First-principles data

- CsGeRbS$_{3}$ (space group C2/m): hybrid DFT (HSE06) theoretical direct band gap 3.54 eV, bandgap calculated with spin–orbit coupling (SOC) 3.44 eV
- Br$_{6}$CaIr (space group C2/m): hybrid DFT (HSE06) theoretical direct band gap 1.14 eV
- Cl$_{3}$K$_{2}$N$_{3}$O$_{5}$Ru (space group P2$_{1}$/m): hybrid DFT (HSE06) theoretical direct band gap 3.60 eV, bandgap calculated with spin–orbit coupling (SOC) 3.51 eV
- AgF$_{6}$Pu (space group P$\bar{3}$1c): hybrid DFT (HSE06) theoretical direct band gap 1.68 eV